First-principles data

According to DFT (PBEsol), cubic B7 Br1 Mn3 O13 (F-43c) (spins up-up-down) has a largest spin moment on one atom of 4.061 μB and an energy relative to the parallel start of -2.133 meV per Mn atom.
At the rVV10 level, triclinic C30H15IN9 (P1) (at 3 GPa) shows a largest spin moment on one atom of 0.013 μB.